Simulation summary

TASK gives carbon on the oxygen site with added hydrogen near the interface of a-HfO2 on a-InGaZnO4 (1.0 Å into the amorphous InGaZnO4 from interface 2) (remark: one site in one model; one charge is only metastable; the glass itself may hold the carrier; includes a wider rearrangement of the stack; the same calculation in HSE06 missed its lab check) a defect level (+3/+2) above EV of a-InGaZnO4 of 2.69 eV.
TASK gives a near-interface O vacancy with 2 N substituted for 2 O beside it, for amorphous SiO2 on amorphous InGaZnO4 (6.4 Å into the amorphous InGaZnO4 from interface 1) (remark: one site in one model; a metastable level in HSE06; the glass itself may hold the carrier; a nearby site is lower; a lower state of another sort isn't counted; includes a wider rearrangement of the stack; the same calculation in HSE06 missed its lab check) a defect level (+3/+2) above EV of a-InGaZnO4 of 0.82 eV.
TASK gives nitrogen on the oxygen site with added fluorine near the interface of a-Al2O3 on a-InGaZnO4 (6.5 Å into the amorphous InGaZnO4 from interface 1) (remark: one site in one model; the glass itself may hold the carrier; includes a wider rearrangement of the stack; the same calculation in HSE06 missed its lab check) a defect level (+2/+1) above EV of a-InGaZnO4 of 1.88 eV.